Calculated properties

At the DFT-r2SCAN level, the (10-10) face of TiNi2Si6 [P-3m1, trigonal] (slab thickness = 9.6 Å) shows an avg. NN distance r_NN of 2.312 Å, a distance between the top and bottom atomic planes of the slab of 8.495 Å and a min. internuclear distance of 2.204 Å.
According to DFT-r2SCAN, the (100) surface of Ba2PtPd [P21/m] (11.4 Å film) has an avg. NN distance r_NN of 2.951 Å, a distance between the top and bottom atomic planes of the slab of 9.095 Å and a min. internuclear distance of 2.809 Å.
According to DFT-r2SCAN, the (110) surface of ZrRhCuIn [F-43m] (9.1 Å film) has an avg. NN distance r_NN of 2.687 Å, a distance between the top and bottom atomic planes of the slab of 7.079 Å and a min. internuclear distance of 2.613 Å.
At the DFT-r2SCAN level, the (100) face of LaPdBi2 [P4/nmm, tetragonal] (slab thickness = 9.3 Å) shows an avg. NN distance r_NN of 2.900 Å, a distance between the top and bottom atomic planes of the slab of 8.072 Å and a min. internuclear distance of 2.754 Å.
According to DFT-PBEsol, the (100) surface of GdPt2Ge2 [P4/nmm] (8.5 Å film) has an avg. NN distance r_NN of 2.570 Å, a distance between the top and bottom atomic planes of the slab of 6.875 Å and a min. internuclear distance of 2.412 Å.
At the DFT-r2SCAN level, the (11-20) face of Mg6Pd2Cu [P-3m1, trigonal] (slab thickness = 4.6 Å) shows an avg. NN distance r_NN of 2.655 Å, a distance between the top and bottom atomic planes of the slab of 3.124 Å and a min. internuclear distance of 2.598 Å.
According to DFT-r2SCAN, the (100) surface of YPd2Si2 [I4/mmm] (10.2 Å film) has an avg. NN distance r_NN of 2.522 Å, a distance between the top and bottom atomic planes of the slab of 8.536 Å and a min. internuclear distance of 2.284 Å.
According to DFT-HSE06, the (100) face of Hg2ZnS3 [Cmc2_1, orthorhombic] (slab thickness = 6.0 Å) has an avg. NN distance r_NN of 2.394 Å, a distance between the top and bottom atomic planes of the slab of 4.057 Å and a min. internuclear distance of 2.369 Å.
According to DFT-HSE06, the (11-20) face of CaZnOS [P6_3mc, hexagonal] (slab thickness = 7.5 Å) has an avg. NN distance r_NN of 2.044 Å, a distance between the top and bottom atomic planes of the slab of 5.902 Å and a min. internuclear distance of 1.827 Å.
At the DFT-PBEsol level, the (100) face of anti-ThCr2Si2-type Gd2BiO2 (slab thickness = 5.8 Å) shows an avg. NN distance r_NN of 2.354 Å, a distance between the top and bottom atomic planes of the slab of 3.974 Å and a min. internuclear distance of 2.133 Å.
At the DFT-PBEsol level, a (101) film of Fe2Co4CGe2 (about 12 Å thick ({111} on the underlying cubic axes), with Pt for the outermost Co) shows an avg. NN distance r_NN of 2.013 Å, a thickness between the outermost atoms of 11.27 Å and a nearest-neighbor distance between a substituted site and the rest of the film of 2.049 Å.
At the DFT-PBEsol level, the (110) face of Y2CoAg [P4/mmm, tetragonal] (slab thickness = 4.7 Å) shows an avg. NN distance r_NN of 2.588 Å, a distance between the top and bottom atomic planes of the slab of 2.638 Å and a min. internuclear distance of 2.471 Å.
At the DFT-HSE06 level, the (010) face of P4N6O [Pnnm, orthorhombic] (slab thickness = 6.9 Å) shows an avg. NN distance r_NN of 1.548 Å, a distance between the top and bottom atomic planes of the slab of 5.406 Å and a min. internuclear distance of 1.512 Å.
According to DFT-HSE06, the (001) face of RbHgBr3 [C2/m, monoclinic] (slab thickness = 10.2 Å) has an avg. NN distance r_NN of 2.785 Å, a distance between the top and bottom atomic planes of the slab of 8.059 Å and a min. internuclear distance of 2.556 Å.
At the DFT-r2SCAN level, the (11-20) face of ordered Ag3In0.5Al0.5 [R-3, rhombohedral] (slab thickness = 3.8 Å) shows an avg. NN distance r_NN of 2.676 Å, a distance between the top and bottom atomic planes of the slab of 2.822 Å and a min. internuclear distance of 2.620 Å.
At the DFT-r2SCAN level, the (110) face of Sc2Ag3 [I4/mmm, tetragonal] (slab thickness = 9.8 Å) shows an avg. NN distance r_NN of 2.857 Å, a distance between the top and bottom atomic planes of the slab of 7.415 Å and a min. internuclear distance of 2.823 Å.